DFT results

Compound, Space group, Case, Theory, Remark, Result
B3 aluminum antimonide, -, substitutional rhodium impurity at the aluminum site, r2SCAN+rVV10 with HSE06 band edges, -, "ZPL for capture of a valence-band hole (initial charge state -1) 0.94 eV; relaxation energy for hole capture in charge state -1 0.14 eV; mean phonon energy ħω for hole capture at q = -1 24 meV; HR factor S, lower limit (h⁺ capture, charge state -1) 5.7; classical energy barrier for hole capture by multiphonon emission at charge -1 1.19 eV; full width at half maximum of the emission band at 300 K for hole capture at charge -1 0.20 eV"
bare W(110), -, "surface W atom (bonded to H and 10 W, and to C and Al of the adsorbate; 0.1 Å above the adsorbate-free surface's top heavy atom) beside intact adsorbed AlEt3, coverage 0.88 per nm²", r2SCAN on r2SCAN+rVV10 geometries, "at best metastable, as a reacted form is lower", atoms-in-molecules (AIM) charge on W in the ground state 0.02 e; q_Bader(W) with the core hole (hole charge included) -0.61 e
"Cl adsorbed on clean Si(111)-2×2 (adatom and rest-atom structure), 10.4 atoms/nm²", -, "reaction Cl(g) → Cl(surface), surface unit cell of 1.53 nm²", rev-vdW-DF2//r2SCAN+rVV10, "r2SCAN+rVV10 missed its lab check on metals; a rebuilt layer, which a real surface needn't reach", "integral reaction energy at this coverage, averaged from zero coverage -3.73 eV"
"F-covered monoclinic HfO2(-111), 18.3 F atoms/nm²", -, "reaction Hf(tfac)* + 3 F* → Hf vacancy + HfF3(tfac)(g) (tfac = trifluoroacetylacetonate) at a top Hf atom (originally bonded to 6 F; already out on the surface, 6.3 Å from its lattice site), reconstructed surface, 1.31 nm² cell", HSE06-D3(BJ)//r2SCAN+rVV10, "not checked against measurements; the surface has many rebuilt forms, and lower ones may exist; the surface is metastable, as it has a lower form", E_des of the etch product 3.33 eV
wet-etch step hydrolysing the Ge-H bond of Ge(SiH3)3-H (SiGe cluster model) with water and assisting NH3, -, "3 more waters included explicitly, 1 mol dm⁻³ etchant, proceeds directly with no adduct", ωB97M-V/SMD//B3LYP-D4, this method missed its lab check; ωB97M-V's barriers for Ge and SiGe are far above those from measured etch rates, Gibbs free energy barrier at 25 °C (largest rise from the reactants or any preceding minimum) 147.7 kJ/mol; base-10 logarithm of the per-bond Eyring rate in s⁻¹ at 25 °C and an etchant concentration of 1 mol L⁻¹ -13.1; dilute-limit log k at 25 °C (k = second-order Eyring rate constant per bond in M⁻¹ s⁻¹) -13.1
monoclinic ZrO2, P21/c, "Ni on Zr's site, net spin 1 μB at charge +1 and 2 μB at charge 0", HISS, the same atoms are lower as another defect, mass-weighted displacement ΔQ between charge states +1 and 0 2.08 amu^½ Å; largest single-atom relaxation between charge states +1 and 0 0.28 Å
bare (100)-oriented copper surface, -, "surface Cu atom (bonded to H and 8 Cu; level with the adsorbate-free surface's top heavy atom; one of 4 alike) beside reacted HBr (split into Br (on Cu) and H (on Cu)), θ = 0.99 nm⁻²", r2SCAN on r2SCAN+rVV10 geometries, other products may be lower, atoms-in-molecules (AIM) charge on Cu in the ground state 0.06 e; q_Bader(Cu) with the core hole (hole charge included) 0.52 e
aqueous cleavage of the Ge-O bond of Ge(GeH3)3-OGeH3 (a cluster model of germanium's native oxide) by H2O2 (keeping its O-O bond), -, "3 more waters included explicitly, 1 mol dm⁻³ etchant, proceeds directly with no adduct", r2SCAN-D4/SMD//B3LYP-D4, "this method missed its lab check; the change with temperature is unreliable; rough, as its top isn't a saddle", base-10 logarithm of the per-bond Eyring rate in s⁻¹ at 80 °C and an etchant concentration of 1 mol L⁻¹ -4.3